Simulation summary

When Heusler Pd<sub>2</sub>ZrSn is calculated with PBE, the net spin moment is 0.0 μB per atom. We ran r2SCAN on monoclinic Li<sub>4</sub>Pt<sub>5</sub>O<sub>12</sub> in C2/c and found that its net spin moment is 0.0 μB per atom.